{"compound": "Ru(0001)-(2×2) with 0.25 ML of O in hcp sites", "system": "surface O atom (bonded to Ru, and to B of the adsorbate; 0.9 Å above the adsorbate-free surface's top heavy atom) beside reacted BH3 (split into BH2 (on O and Ru) and H (on Ru)), adsorption density 0.99 nm⁻²", "method": "r2SCAN+rVV10", "remark": "other products may be lower", "O–Ru bond length [angstrom]": 2.12, "interatomic distance of the O-B bond (substrate to adsorbate) [angstrom]": 1.32}
{"compound": "fluorinated m-HfO₂(1̄11) at a coverage of 18.3 F atoms nm⁻²", "system": "O atom (bonded to Ru, and to Hf of the surface) of intact adsorbed RuO4, adsorption density 0.76 nm⁻²", "method": "r2SCAN+rVV10", "remark": "the surface is metastable, as it has a lower form; a bond of the surface opens", "O–Ru bond length [angstrom]": 1.72, "bond length between adsorbate O and surface Hf [angstrom]": 2.33, "Δz above the uppermost heavy atom of the adsorbate-free surface [angstrom]": 0.1}
{"compound": "dried amorphous SiO2, with strained, exposed Si and 1.4 free OH per nm²", "system": "O atom (bonded to Ru, and to Si of the surface) of intact adsorbed RuO4, coverage 0.69 per nm²", "method": "r2SCAN+rVV10", "remark": "one small patch, and a learned potential made the glass; the surface is metastable, as it has a lower form", "O–Ru bond length [angstrom]": 1.80, "bond length between adsorbate O and surface Si [angstrom]": 1.75, "Δz above the uppermost heavy atom of the adsorbate-free surface [angstrom]": 0.2}
{"compound": "bare amorphous InGaZnO4", "system": "O atom (bonded to Ru, and to In of the surface) of intact adsorbed RuO4, coverage 0.86 per nm²", "method": "r2SCAN+rVV10", "remark": "one small patch, and a learned potential made the glass", "O–Ru bond length [angstrom]": 1.79, "bond length between adsorbate O and surface In [angstrom]": 2.23, "Δz above the uppermost heavy atom of the adsorbate-free surface [angstrom]": 0.0}
{"compound": "H/Si(111) (1 ML, one H on each top Si)", "system": "O atom (in H2O4Ru; bonded to Ru, and to 2 Si of the surface; one of 2 alike) of reacted RuO4 (split into Ru (on Si), 2 × OH (with H from the slab, on Si) and 2 × O (on Si)), adsorption density 0.87 nm⁻²", "method": "r2SCAN+rVV10", "remark": "other products may be lower", "O–Ru bond length [angstrom]": 2.19, "shortest adsorbate–surface O–Si distance [angstrom]": 1.68, "longest O–Si bond length to the surface [angstrom]": 1.69, "Δz above the uppermost heavy atom of the adsorbate-free surface [angstrom]": 0.4}
{"compound": "bare (010) surface of NiSi (space group Pnma, b < a and b < c)", "system": "O atom (in O3Ru; bonded to Ru, and to 2 Ni of the surface) of reacted RuO4 (split into O3Ru (on Ni and Si) and O (on Si)), adsorption density 0.89 nm⁻²", "method": "r2SCAN+rVV10", "remark": "the thin slab distorts; the surface is metastable, as it has a lower form; other products may be lower", "O–Ru bond length [angstrom]": 1.94, "shortest adsorbate–surface O–Ni distance [angstrom]": 1.82, "longest O–Ni bond length to the surface [angstrom]": 1.90, "Δz above the uppermost heavy atom of the adsorbate-free surface [angstrom]": 1.4}
{"compound": "bare Rh(111)", "system": "O atom (in O3Ru; bonded to Ru) of reacted RuO4 (split into O3Ru (on Rh) and O (on Rh)), coverage 1.01 per nm²", "method": "r2SCAN+rVV10", "remark": "other products may be lower", "O–Ru bond length [angstrom]": 1.67, "Δz above the uppermost heavy atom of the adsorbate-free surface [angstrom]": 3.3}